1. TiSi2-type TiGe2: DFT (PBEsol) (remark: doubtful: it includes the strain energy of another functional's geometry) formation energy from the elements -0.5 eV atom⁻¹